- amorphous InGaZnO4 with a low mass density of 5.24 g cm⁻³, O atom (bonded to 3 In and 1 Ga at 1.84 to 2.54 Å), pristine, quenched model 8: HSE06 on r²SCAN geometries (remark: such values missed their lab check; a learned potential made the glass) nuclear quadrupole coupling constant C_Q of ¹⁷O -2.75 MHz